Crystal; Symmetry; Case; Method; Remark; Result
hexagonal La2O3; -; Y–Y complex (Y_La–Y_La), charge +1, spin 1/2, about Cs symmetry, nucleus: La with 7 O at 2.33 to 2.93 Å, 2.93 Å from the atom with the most spin; r2SCAN on HSE06 geometries; -; net spin on the atom (in its Voronoi cell) -0.001 electrons
bare Co(0001) slab; -; "surface Co atom (bonded to H and 9 Co, and to O of the adsorbate; 0.1 Å above the adsorbate-free surface's top heavy atom) beside the adsorbed product of the step OH* → O* + H* (earlier: OH is adsorbed alone), adsorbed at a surface density of 1.19 × 10¹⁴ per cm²"; r2SCAN on r2SCAN+rVV10 geometries; the product may have lower forms; "Bader charge of Co (ground state) 0.33 e; Bader charge of Co (with the core hole, counting its charge) 0.16 e; local spin moment of Co (ground state) 1.86 μB; local spin moment of Co (with the core hole) 0.51 μB"
F⁻ attack on a WO2(OH)-OWO2OH cluster representing WO3 with W–O bond rupture in aqueous medium; -; no extra explicit waters, [etchant] = 1 mol/L, route where the incoming group first coordinates the metal; r2SCAN-D4/SMD//B3LYP-D4; "this method missed its lab check; the metal has fewer neighbors than in many solids, so may react far more easily than its film; the metal may hold too few waters; with so few waters the barrier may be far off; ωB97M-V's barriers on metals are below measured ones; forms with a further bridge, which can be much lower, were left out"; "Gibbs energy barrier at 25 °C (largest rise from the reactants or any minimum reached first) 22.9 kJ/mol; log10 of the Eyring rate per bond in s⁻¹ (25 °C, 1 mol/L of etchant) 8.8"
AlN; -; H–Hf complex (H_i–Hf_Al), charge +1, spin 1/2, about Cs symmetry, nucleus: Al with 4 N at 1.88 to 1.90 Å, 4.06 Å from the atom with the most spin; HSE06; this charge is never the stable one; "quadrupole coupling eQVzz/h of ²⁷Al 3.23 MHz; field-gradient asymmetry η 0.04; net spin on the atom (in its Voronoi cell) 0.009 electrons; net s spin on the atom (in its PAW sphere) 0.002 electrons; net p spin on the atom (in its PAW sphere) 0.005 electrons; net d spin on the atom (in its PAW sphere) 0.002 electrons"
ordered ZnSe0.25S0.75; P-43m; substitutional Co on the Zn site (Co_Zn), atomically ordered alloy; r2SCAN with HSE06 band edges; "not converged with the cell's size; less sure for a partly filled d or f shell; a charge may not be stable; the host's gap may be too narrow; this method missed its lab check"; "transition level above valence band (+1/0) 0.03 eV; transition level below conduction band (+1/0) 3.00 eV"
gallium zinc oxide (amorphous, 1 Ga per 5 Zn); -; "Zn atom (bonded to 3 O; to 4 O without the defect; 2.44 Å from the defect) at an O vacancy (charge 0; the missing O was bonded to 1 Ga and 3 Zn; nearest metals Zn at 1.6 Å, Ga at 1.6 Å, Zn at 2.4 Å, Zn at 2.4 Å and Ga at 3.2 Å)"; HSE06 on r2SCAN geometries; "such values missed their lab check; a learned potential made the glass"; quadrupole coupling C_Q of ⁶⁷Zn 46.7 MHz
α-Al2O3; R-3c; vacancy–F complex (v_O–F_O), spin state with total moment 0 μB for defect charge +3 and 1 μB for defect charge +2, metastable form of the defect at charge +2; DD-r2SCAN; "the pair isn't bound at some charges; such values missed their lab check"; "emission width at 0 K (electron capture at charge +3) 0.77 eV; emission width at 0 K (hole capture at charge +2) 0.80 eV"
monoclinic Ga2O3; -; Ti–Li complex (Ti_Ga–Li_Ga), charge +2, spin 3/2, on the Ga site with 4 O at a mean 1.84 Å and the Ga site with 6 O at a mean 2.00 Å, about Cs symmetry, nucleus: Ga with 6 O at 1.93 to 2.06 Å, 4.4 Å from the atom with the most spin, mean of 2 alike; r2SCAN on HSE06 geometries; "the ground state is unsure; the isotropic part lacks core polarization; in a test radical the isotropic part was over 25% off the all-electron value"; "isotropic ⁶⁹Ga hyperfine coupling a -19.7 MHz; axial ⁶⁹Ga hyperfine coupling b (A∥ = a + 2b) -0.22 MHz"
edge-site Si–H bond scission of SiH–H by NH2O⁻ in aqueous solution, modelled with a ten-atom silicon cage capped by H as on a (100) face; -; 3 additional explicit water molecules, 1 M etchant, associative mechanism; ωB97M-V/C-PCM//B3LYP-D4; "this method missed its lab check; in ωB97M-V/SMD it lies below a neighboring minimum, so is no barrier from that side"; Gibbs energy of the first transition state relative to the separated reactants (Si-O forms, 25 °C) 24.5 kJ/mol
diethylzinc (DEZ) adsorbed on the bare GaP(110) surface; -; molecularly adsorbed at 0.80 per nm²; HSE06-D3//r2SCAN+rVV10; "the same calculation in r2SCAN+rVV10 missed its lab check; at best metastable, as a reacted form is lower in r2SCAN+rVV10"; adsorption energy (negative if bound) -1.27 eV
indium gallium oxide (amorphous, 3 In per 1 Ga); -; "In atom (bonded to 6 O; 2.70 Å from the defect) at interstitial H (charge +1; as a hydroxyl; nearest metals Ga at 2.5 Å, In at 2.5 Å, Ga at 2.7 Å, In at 2.7 Å and Ga at 3.0 Å)"; LAK on r2SCAN geometries; "such values missed their lab check, which had only other elements; a learned potential made the glass; includes a lasting rearrangement of the glass"; quadrupole coupling C_Q of ¹¹⁵In -204 MHz
amorphous SiO2 with 4.1 F per nm²; -; "C atom (in CF2; bonded to 2 F, and to O and Si of the surface) of reacted CF2 (inserted into a surface Si-O bond), coverage 0.69 per nm²"; r2SCAN ΔSCF on r2SCAN+rVV10 geometries; "not checked against measurements; one small patch, and a learned potential made the glass; the surface is metastable, as it has a lower form; other products may be lower"; "core-level C 1s binding-energy shift (relative to C bonded to 2 F in gaseous CF2) -1.54 eV; initial-state part of the C 1s shift (relative to C bonded to 2 F in gaseous CF2) 0.96 eV; final-state (screening) part of the C 1s shift (relative to C bonded to 2 F in gaseous CF2) -2.50 eV"
the aqueous equilibrium [Ce(H2O)8]³⁺ + C5HF6O2⁻ ⇌ [Ce(C5HF6O2)(H2O)6]²⁺ + 2 H2O; -; ligand, in any protonation state: hexafluoroacetylacetonate; r2SCAN-D4/SMD//B3LYP-D4 with 12 explicit outer waters; "the same calculation in ωB97M-V/SMD missed its lab check; the method's mean absolute error on like measurements is 2.9 log units; Ce's f orbital was held fixed, which can move it by several kJ/mol"; log10 of the binding constant at 25 °C 7.8
Y/V co-doped tetragonal ZrO2 (P42/nmc) with 9.38% Y and 9.38% V on the cation sites; -; zero stress, one Zr26Y3V3O64 special quasirandom structure (SQS); HSE06 on r2SCAN+rVV10 geometries; "the same calculation in r2SCAN+rVV10 missed its lab check; the polar phase is strongly distorted"; energy relative to the polar Pca21 phase -39.3 meV per formula unit
Ge; Fd-3m; interstitial helium atom at a 30° Shockley partial dislocation, Burgers vector 1/6⟨112⟩, line along ⟨110⟩, glide plane (111), core structure: glide set, with its core atoms paired along the line, one defect per 16.1 Å of line; r2SCAN; -; "distance from He to its nearest atom (in the bulk, charge 0) 2.51 Å; Löwdin charge of He (in the bulk, charge 0) 0.05 e; relaxation volume (in the bulk, charge 0) 4.7 Å³"
product-side complex on the gas-phase ligand-exchange pathway from RhCl3 + BBr3 to RhBrCl2 + BBr2Cl; -; multiplicity: singlet; PW6B95-D3(BJ)//ωB97X-D3(BJ); "not checked against measurements; a ground state's spin is unsure"; enthalpy at 298 K relative to the separated reactants -127.4 kJ/mol
gas-phase formation of Sc(C2H5)3 and Zn(C2H5)Cl from Sc(C2H5)2Cl and Zn(C2H5)2 via ligand exchange; -; -; collision-limit rate theory on ωB97M-V//ωB97X-D3(BJ); "not checked against measurements; no saddle was found, and the real rate may be far lower"; "log10 of an upper bound on the rate constant in cm³ molecule⁻¹ s⁻¹ (100 °C, high-pressure limit) -20.5; log10 of an upper bound on the rate constant in cm³ molecule⁻¹ s⁻¹ (200 °C, high-pressure limit) -18.1; log10 of an upper bound on the rate constant in cm³ molecule⁻¹ s⁻¹ (300 °C, high-pressure limit) -16.5; log10 of an upper bound on the rate constant in cm³ molecule⁻¹ s⁻¹ (400 °C, high-pressure limit) -15.3"
bare, unpassivated (110) InAs; -; "Cl atom (in ClMoO2; bonded to Mo) of the adsorbed product of the step MoO2Cl2 → MoO2Cl* + Cl*, adsorbed at a surface density of 0.64 × 10¹⁴ per cm²"; PBEsol ΔSCF on r2SCAN+rVV10 geometries; "not checked against measurements; the product may have lower forms; less sure, as electrons probably drifted into a level that the hole pulls down"; core-level Cl 2p3/2 binding-energy shift (relative to Cl bonded to Mo in gaseous MoO2Cl2) -2.49 eV
the aqueous cleavage of the Si-O bond of SiF3-OSi(OH)2F (a cluster model of SiO2) by water (helped by H3PO4); -; 3 further explicit waters, etchant at 1 mol/L, associative path; LC-ωPBE-D3(BJ)/SMD//B3LYP-D4; "this method missed its lab check; rough, as its top isn't a saddle"; "Gibbs energy barrier at 25 °C (largest rise from the reactants or any minimum reached first, even off the path) 41.4 kJ/mol; log10 of the Eyring rate per bond in s⁻¹ (25 °C, 1 mol/L of etchant) 5.5"
a-InGaZnO (In:Ga:Zn = 10:1:1); -; "In atom (bonded to 5 O and 1 H; to 6 O without the defect; 2.14 Å from the defect) at an O vacancy holding one H (charge +1; as H on metal; the missing O was bonded to 3 In and 1 Ga; nearest metals Ga at 1.8 Å, In at 2.2 Å, In at 2.5 Å, In at 2.8 Å and In at 3.6 Å)"; HSE06 on r2SCAN geometries; "such values missed their lab check, which had only other elements; a learned potential made the glass; the structure isn't a minimum in HSE06"; quadrupole coupling C_Q of ¹¹⁵In -214 MHz
h-BN; P63/mmc; N on B's site next to O on N's site, at the measured lattice, charge 0, Cs symmetry, atom: the defect's O, with 2 B as neighbours; PBEsol; -; single-atom (Einstein) wavenumber (stiffest axis, with all other atoms held) 917 cm-1
gas-phase conversion of In(CH3O)2(CH3) to In(CH3O)3 via protonolysis by CH3OH with release of CH4; -; -; ωB97M-V//ωB97X-D3(BJ); -; "Eckart tunneling factor at the highest transition state (100 °C) 5.3; Eckart tunneling factor at the highest transition state (200 °C) 2.6; Eckart tunneling factor at the highest transition state (300 °C) 1.9; Eckart tunneling factor at the highest transition state (400 °C) 1.6"
ceria (CeO2); Fm-3m; Ni on Ce's site; r2SCAN; this charge state isn't settled; "local moment on the Ni atom (charge +5, in its PAW sphere) 1.03 μB; local moment on the Ni atom (charge +3, in its PAW sphere) 0.80 μB; local moment on the Ni atom (charge +1, in its PAW sphere) 0.79 μB; local moment on the Ni atom (charge -1, in its PAW sphere) 0.81 μB"
Al3Zr; I4/mmm; vacancy–N complex (v_Al–N_i), Al vacancy at the 4e site, D0_23 structure; r2SCAN; -; "relaxation volume (200-site supercell) 3.5 Å³; distance from the defect atom to the nearest Al atom 1.94 Å; distance from the N defect atom to the center of the vacant site 2.11 Å; Bader charge of the N defect atom -2.38 e"